Calculated properties

Within r²SCAN, Na2AsPS4 [P1] (-1% uniaxial strain along [001]) is found to have a static dielectric constant ε_0 of 7.4. Na2Rb2SeTe [P4mm] was studied in GGA-PBEsol, where its static dielectric constant ε_0 equals 8.9. AuPO4 [C2/c] was studied in r²SCAN, where its static dielectric constant ε_0 equals 5.8. Tl2Lu2SSe3 [P3m1] was studied in GGA-PBEsol, where its static dielectric constant ε_0 equals 23.1.